RPBE//r²SCAN+rVV10 gives the etch step CH3Cl(g) → CH3 (on 1 As) + Cl (on 1 In) (CH3Cl breaking its C-Cl bond) on bare In₀.₅Ga₀.₅As(110) slab (periodic slab with a lateral area of 1.46 nm²) (remark: not checked against measurements; the alloy is an ordered stand-in) an activation barrier (from the adsorbed state) of 0.77 eV, a transition-state energy (relative to the separated reactants) of 0.80 eV, a reverse barrier of 1.52 eV and an overall barrier (largest rise from any state to a later one) of 0.80 eV.

r²SCAN+rVV10 gives the reaction Si-N + CH3OH → Si-OCH3 + H-N of one molecule with one Si-N bond in Si₄₀O₄₀N₁₈C₁₀H₁₄ model of amorphous SiOCN with 11 at.% hydrogen (in the product, for one typical 1.72 Å Si–N bond, with the attacked Si bonded to 2 O and 2 N and the leaving N to 3 Si at 122° and 127° to the bond) (remark: the glass is a bond-switching model; other bonds change too; the attacked bond doesn't fully break) a distance from the attacked Si to the leaving N of 1.89 Å, a distance from the attacked Si to the molecule's O of 1.75 Å, a distance from the molecule's O to the transferred H of 3.46 Å and a distance from the leaving N to the transferred H of 1.04 Å.

r²SCAN+rVV10 gives a vacuum-separated Hf₀.₅Zr₀.₅O₂ (001) slab containing 6 cation planes and constructed from the non-centrosymmetric orthorhombic structure (space group Pca2_1) (polar c axis, alternate Hf and Zr layers, 1 × 2 in-plane cell, OH⁻/H⁺ passivation (2 of each, OH⁻ on the positive face, H⁺ on the negative face), 2 Nd-for-Hf substitution and 1 O vacancy per 53 Å² cell, dopants in the outermost cation plane at the positive face) (remark: not checked against measurements; includes a lasting rearrangement of the host) a mean change on doping in the bond vectors of cation layer 1 (counted from the polarization's positive face) of 0.81 Å, a mean change on doping in the bond vectors of cation layer 2 (counted from the polarization's positive face) of 0.24 Å, a mean change on doping in the bond vectors of cation layer 3 (counted from the polarization's positive face) of 0.08 Å, a mean change on doping in the bond vectors of cation layer 4 (counted from the polarization's positive face) of 0.03 Å, a mean change on doping in the bond vectors of cation layer 5 (counted from the polarization's positive face) of 0.01 Å and a mean change on doping in the bond vectors of cation layer 6 (counted from the polarization's positive face) of 0.01 Å.

DFT (r2SCAN) predicts that Ru substituting for Ni at the coincidence interface of Si-terminated NiSi2(111) with O-terminated α-quartz SiO2(0001) (substituting for Ni 1.3 Å from the interface plane, one solute atom per 0.88 nm², matched at 7:4 surface cells, rotated by 19.1°, SiO2 strained by 2.4% and 2.4%) (remark: not checked against measurements; an idealized interface, with no sites tried inside the SiO2; the partner has distorted) has a segregation energy from a substitutional site in bulk NiSi2 (negative if bound) of 0.09 eV.

LAK with a full core hole on r²SCAN geometries gives an O atom (neighbours Ga at 1.89 Å (which has 4 O), Ga at 1.89 Å (4 O), In at 2.27 Å (5 O), In at 2.28 Å (6 O); 2.49 Å from the defect) at an O vacancy (charge +2; the missing O was bonded to 3 In and 1 Ga; nearest metals Ga at 2.3 Å, In at 2.6 Å, In at 2.6 Å, In at 2.6 Å and Zn at 2.7 Å) in In-Ga-Zn oxide (amorphous, 4:1:1 metal atomic ratio) (broadening width 1 eV, energies corrected to reproduce the experimental peak in ZnO) (remark: not checked against measurements; a learned potential made the glass) a peak cross-section of the O K-edge absorption (1st of 2 peaks) of 1.08 Mb and a peak cross-section of the O K-edge absorption (2nd of 2 peaks) of 0.99 Mb.

hybrid DFT (HSE06) gives the fluorine-germanium pair (Fᵢ–Ge_Zr) in baddeleyite (zirconium oxide) (charge 0, spin 1/2, about C1 symmetry, nucleus: Zr with 7 O at 2.08 to 2.36 Å and 1 F at 2.15 Å, 2.21 Å from the atom with the most spin) (remark: a lower, rearranged state exists; the isotropic part lacks core polarization) an axial ⁹¹Zr hyperfine coupling b (A∥ = a + 2b) of 0.77 MHz.

DD-PBE0 on HSE06 geometries gives the vacancy-nitrogen pair (V_Mg–N_O) in rock-salt magnesium monoxide (charge +1, spin 1, about Cs symmetry, nucleus: Mg with 6 O at 2.03 to 2.26 Å, 2.81 Å from the atom with the most spin, mean of 2 alike) (remark: the isotropic part lacks core polarization) an isotropic ²⁵Mg hyperfine coupling a of -1.03 MHz and an axial ²⁵Mg hyperfine coupling b (A∥ = a + 2b) of -0.27 MHz.

r²SCAN+rVV10 predicts that Zn_4 on clean RuAl(110) (unreacted with the surface) (remark: this method missed its lab check; a larger cell may hold a lower, longer shape; the slab's magnetism may be an artefact) has an energy of the heaped or upright form less the flat-lying form of 1.13 eV.

PBEsol at r²SCAN's lattice predicts that interstitial oxygen in bixbyite indium sesquioxide in Ia-3, #206 (charge -2, C3 symmetry, local vibrational mode: the highest of 3, 2-fold degenerate) (remark: its lab check passed, but had no case like this) has a harmonic wavenumber (80-site cell, one k-point) of 682 cm-1.

HSE06 on r²SCAN geometries predicts that an O atom (bonded to 1 Ga and 3 Zn; 3.01 Å from the defect) at interstitial H (charge -1; as a hydroxyl; nearest metals In at 2.5 Å, Zn at 2.6 Å, In at 2.7 Å, In at 2.7 Å and Zn at 2.8 Å) in In-Ga-Zn oxide (amorphous, 1:2:1 metal atomic ratio) (remark: such values missed their lab check; a learned potential made the glass; it may ionize in a larger cell; metals trap two of the electrons, and in HSE06 such forms are almost never as stable as charge +1; includes a lasting rearrangement of the glass) has a quadrupole coupling C_Q of ¹⁷O of 2.15 MHz.

PBEsol ΔSCF on r²SCAN+rVV10 geometries predicts that an F atom (bonded to Ti of the surface) of reacted ClF3 (split into ClF2 (on O) and F (on Ti)) on clean anatase TiO₂(101) (surface coverage 0.86 nm⁻²) (remark: its lab check passed, but had no case like this; other products may be lower) has a core-level F 1s binding energy (from the vacuum level of the adsorbate-free surface, calibrated to one measured line) of 689.40 eV.

HSE06 on r²SCAN+rVV10 geometries gives rock salt ZnO with Se on 4.17% of the anion sites (unstrained Zn₄₈O₄₆Se₂ supercell) (remark: not checked against measurements) a highest filled level relative to the wurtzite phase's (aligned at the anions) of 0.11 eV and a lowest empty level relative to the wurtzite phase's (aligned at the anions) of 0.18 eV.